Computed values

Ba6Sn2OS (Fm-3m, #225)
functional: r²SCAN+rVV10
average volume per atom: 37 Å^3/atom

La2PdAl10 (I4/mmm, #139)
functional: r2SCAN
C11: 143 GPa
C12: 38.0 GPa
C13: 53.7 GPa
C33: 157 GPa
C44: 50.3 GPa
C66: 40.8 GPa

beta-Au2CuAl
functional: r2SCAN
bulk elastic modulus: 154 GPa

Cs6Au3ClF2 (C2/m, #12)
functional: r²SCAN+rVV10
closest Au–Au contact distance: 2.91 Å
first-neighbor distance r(Cs–F): 2.95 Å
first-neighbor distance r(Cs–Cl): 3.31 Å
first-neighbor distance r(Cs–Au): 3.40 Å

V5Se4S4 (C2/m, #12)
functional: r2SCAN
ΔH_f: -1.1 eV atom⁻¹

Y8CAs4S3 (R-3m, #166)
functional: r2SCAN
interband contribution to ε_2 at 0.5 eV: 5.4
interband contribution to ε_2 at 0.75 eV: 3.8
interband contribution to ε_2 at 1 eV: 1.3
interband contribution to ε_2 at 1.25 eV: 2.2
interband contribution to ε_2 at 1.5 eV: 5.7
interband contribution to ε_2 at 2 eV: 5.7

CsCd2F6 (P-31m)
functional: r2SCAN
zz component of the F electric-field-gradient tensor in its principal axis system: 11.4 ×10²¹ V/m²
(V_xx − V_yy)/V_zz at the F site: 0.48

Y2Fe3Al9 (Cmcm, #63)
functional: r2SCAN
net magnetization: 0.0 μB per atom

Tl2NbBr2Cl4 (C2/m, #12)
functional: r²SCAN+rVV10
Neel temperature: 15 K
T_MF: 22 K
Curie-Weiss temperature θ_CW: -25 K
energy width of the spin-wave spectrum: 12 meV
spin-wave velocity v_sw (maximum): 9.9 km s⁻¹
minimum magnon velocity v_min: 3.0 km s⁻¹

Ca2MgAg3 (P63/mmc, #194)
functional: r2SCAN
average QTAIM atomic volume of Ca: 15.7 Å³
average QTAIM atomic volume of Mg: 10.2 Å³
average QTAIM atomic volume of Ag: 31.7 Å³

Bi2NiCrO6 (P21/c)
functional: r²SCAN+U
PDOS(E_F) of bismuth 6s orbitals per eV per atom of Bi: 0.085
PDOS(E_F) of bismuth 6p orbitals per eV per atom of Bi: 0.025
PDOS(E_F) of nickel 3d orbitals per eV per atom of Ni: 0.049
PDOS(E_F) of chromium 3d orbitals per eV per atom of Cr: 0.57
PDOS(E_F) of oxygen 2p orbitals per eV per atom of O: 0.19

C16H12F3NO4 (P-1, #2)
functional: r²SCAN+rVV10
electron band mass: 4.50 mₑ

K2Ca2Si2O7 (P-31m, #162)
functional: r2SCAN
average volume per atom: 13 Å^3/atom

ScZnGa (P63/mmc, #194)
functional: r2SCAN
C11: 205 GPa
C12: 49.4 GPa
C13: 53.0 GPa
C33: 119 GPa
C44: 72.6 GPa

Tl5PuTe4 (C2/m)
functional: r²SCAN+rVV10
magnitude of m_s(Pu) with SOC: 4.79 μ_B

K3Tl3ZrO8 (R-3m, #166)
functional: r²SCAN + spin-orbit coupling
r²SCAN energy gap with spin-orbit interaction: 1.35 eV

Y2Cu4GaSi3 (P-4m2, #115)
functional: r2SCAN
remark: metallic, and in good metals electrons carry most of the heat
B/G: 1.88
longitudinal sound velocity v_L: 5.75 km s⁻¹
transverse speed of sound: 3.21 km s⁻¹
mean sound speed: 3.57 km s⁻¹
Debye temperature: 424 K
κ_min: 1.1 W/mK

KHf4CN4 (R-3m, #166)
functional: r2SCAN
fraction of daylight transmitted by a 10-nm-thick film: 63 %
hyperbolic window width: 0.87 eV
average interband contribution to Im(ε) in the 800–2500 nm range: 2.0

C12H8N2NaO8P (P-1, #2)
functional: r²SCAN+rVV10
C24: -2.2 GPa
C25: -1.7 GPa
C26: 8.4 GPa
C34: 0.8 GPa
C35: 1.0 GPa
C36: -0.8 GPa

Rh2ZnAl (Fm-3m, #225)
functional: r2SCAN
interband contribution to ε_2 at 0.5 eV: 12
interband contribution to ε_2 at 0.75 eV: 13
interband contribution to ε_2 at 1 eV: 15
interband contribution to ε_2 at 1.25 eV: 14
interband contribution to ε_2 at 1.5 eV: 15
interband contribution to ε_2 at 2 eV: 15

CsNiUTe3 (Cmcm, #63)
functional: r²SCAN+rVV10
ΔH_f: -0.9 eV atom⁻¹

RbMnVI6 (C2, #5)
functional: r²SCAN+U+rVV10
energy above hull (E_hull): 54 meV/atom
D_calc: 4.28 g/cc
formation enthalpy with spin-orbit coupling: -0.864 eV atom⁻¹

Y3Cu2Zn (P4/mmm, #123)
functional: r2SCAN
optical absorption per unit volume of a small spherical particle in water between 400 and 700 nm: 24 μm²/μm³
optical absorption per unit volume of a small spherical particle in water between 700 and 1350 nm: 8.4 μm²/μm³

Ca8Ir2In (C2, #5)
functional: r2SCAN
average Bader charge of Ca: 1.11 e
average Bader charge of Ir: -3.23 e
average Bader charge of In: -2.45 e

Pb3GeBr8 (R-3m, #166)
functional: r²SCAN+rVV10
energy spacing of the two uppermost valence bands: 0.28 eV

CaFeSi3 (I4mm)
functional: r2SCAN
average on-site plus induced spin moment μ_s per Fe: 0.76 μ_B

La4Ni4Bi3Sb5 (P-4m2, #115)
functional: r²SCAN+rVV10
average volume per atom: 25 Å^3/atom

ScZrIr2Ga4 (Amm2)
functional: r2SCAN
hyperbolic window width: 0.00 eV
average interband contribution to Im(ε) in the 800–2500 nm range: 30

K2CaThO4 (P2/m)
functional: r2SCAN
hole mass m_h at 14 degrees from [10−1]: 1.1 mₑ
hole effective mass along b: 4.7 mₑ
hole mass m_h at 10 degrees from [101]: 7.9 mₑ

Li2Cu2TeO6 (C2/m, #12)
functional: r²SCAN+U
Cu NQCC (absolute value): 74.7 MHz
highest NQR transition frequency for Cu: 37.5 MHz
zz component of the Te electric-field-gradient tensor in its principal axis system: -5.66 ×10²¹ V/m²
(V_xx − V_yy)/V_zz at the Te site: 0.70

LiMoP2O7 (P21)
functional: r²SCAN+U
DOS effective mass m_d* of the conduction band: 2.4 mₑ
CB effective density of states at 300 K: 9.5e+19 per cm³
CB1–CB2 separation within the CBM spin channel: 0.06 eV
energy of the opposite-spin conduction band minimum above the CBM: 0.07 eV
m_h*: 12 mₑ
valence-band density-of-states effective mass: 12 mₑ

SrPdAl3 (Cmcm, #63)
functional: r2SCAN
average QTAIM atomic volume of Sr: 18.6 Å³
average QTAIM atomic volume of Pd: 32.3 Å³
average QTAIM atomic volume of Al: 17.5 Å³